Simulation summary

With mBEEF, we obtain for ilmenite-type LiNbO3 (R-3) (+1.5% uniaxial strain along [1-100]) a theoretical Eg of 4.4 eV. As measured, unstrained LiNbO3 (R3c) has an optical gap of 3.8 eV (single crystal, onset of fundamental absorption, approximate).

Calculations on CdZnO2 (P3m1) (+1% uniaxial strain along [1-100]) with revTPSS yield a theoretical Eg of 0.0 eV.

With rVV10, we obtain for cubic Cu7 W1 (Fm-3m) a theoretical Eg of 0.0 eV.

Calculations on orthorhombic S1 Se3 Zn4 (Amm2) (-1.5% strain along the [010] axis, no transverse cell relaxation) with GLLB-SC yield a theoretical Eg of 2.5 eV.

Calculations on cubic Mn4 N1 (Pm-3m) (-1.6% axial strain in the [111] direction) with PBEsol+DMFT yield a theoretical Eg of 0.0 eV.

With rev-vdW-DF2, we obtain for rhombohedral Ge2 P2 Sr1 (R-3m) (-1.5% axial strain in the [0001] direction) a theoretical Eg of 0.0 eV.

Calculations on trigonal Mo1 O6 Sr1 Te1 (P312) with LDA+U yield a theoretical Eg of 1.4 eV.

Calculations on rhombohedral Cu3 K2 Rb1 Sb2 (R-3m) with HSE06 yield a theoretical Eg of 1.8 eV.

With HSE06, we obtain for cubic Al2 Cu1 O4 (Fd-3m) (+1% axial strain in the [111] direction) (remark: doubtful: the run may have ended in a false, metastable or unconverged electronic or spin state) a theoretical Eg of 0.0 eV.

With LDA+SOC, we obtain for L12 MnPt₃ a theoretical Eg of 0.0 eV.

With HSE06, we obtain for tetragonal Lu1 N1 Sc2 Zn1 (P4/mmm) a theoretical Eg of 0.0 eV.

With WC, we obtain for orthorhombic Cu1 Pt2 Zn1 (Pmmm) a theoretical Eg of 0.0 eV.

With LDA, we obtain for body-centered cubic Pb a theoretical Eg of 0.0 eV. In the lab, Pb (phase not stated) shows a band gap of 0 eV (a metal, no gap).

Calculations on cubic Ba2 Fe1 O6 Sr1 (Fm-3m) with MS-PBEl yield a theoretical Eg of 0.0 eV.

Calculations on cubic Er1 H1 O1 (F-43m) with HSE06 yield a theoretical Eg of 1.4 eV.

With HSE06, we obtain for rhombohedral Be2 S1 Te3 Zn2 (R3m) a theoretical Eg of 1.7 eV.

With r²SCAN+D3(BJ)-ATM, we obtain for C12H8O4S4 (C2221) (+1.2% biaxial strain in the (001) plane) a theoretical Eg of 1.7 eV.

With r²SCAN, we obtain for rhombohedral Hg4 S1 Se2 Te1 (R3m) ((10-10)-plane biaxial strain: -0.75%) a theoretical Eg of 0.0 eV.

Calculations on rhombohedral B2 O6 Sn1 Zr1 (R-3) (in the unit cell of SnB₂TiO₆) with PBEsol yield a theoretical Eg of 2.7 eV.

With HSE06+D3, we obtain for triclinic C₈H₁₀FNO (P-1) a theoretical Eg of 4.1 eV.

With r²SCANh, we obtain for cubic Al1 Cr1 Hf1 Ru1 (F-43m) a theoretical Eg of 0.7 eV.

Calculations on monoclinic F6 Hg1 P6 Zn2 (C2/m) with LDA yield a theoretical Eg of 0.6 eV.

With PBEsol, we obtain for rhombohedral Al2 C1 O1 (R-3m) a theoretical Eg of 0.6 eV.

Calculations on orthorhombic Cu1 Nb1 Rh2 Ti1 (Ama2) (in the unit cell of TiNbCo₂Cu) with r²SCAN yield a theoretical Eg of 0.0 eV.

With LC-ωPBE, we obtain for monoclinic Li3 Pd2 Pt1 Si3 Y3 (Cc) a theoretical Eg of 4.7 eV.

Calculations on tetragonal Bi1 C4 Gd4 Sb1 (P4/mmm) with HSE06 yield a theoretical Eg of 0.0 eV.

With optB86b-vdW, we obtain for triclinic C₄H₂₀Cl₆Ir₂O₆ (P-1) (under an applied pressure of 2 GPa) a theoretical Eg of 2.0 eV.

Calculations on rhombohedral Pb4 S4 Se1 Zn1 (R3m) with WC yield a theoretical Eg of 0.6 eV.

With PBEsol+DMFT, we obtain for orthorhombic Ir13 Mn3 (Amm2) (remark: not the ground state) a theoretical Eg of 0.0 eV.

With HSE06, we obtain for orthorhombic As2 Ge1 La6 (Amm2) a theoretical Eg of 0.0 eV.

With HSEsol+SOC, we obtain for orthorhombic Al2 Cu1 Ir1 (Cmme) a theoretical Eg of 0.0 eV.

Calculations on FeSn2 (I4/mcm) (+3% shear strain between [100] and [001]) with PBEsol yield a theoretical Eg of 0.0 eV.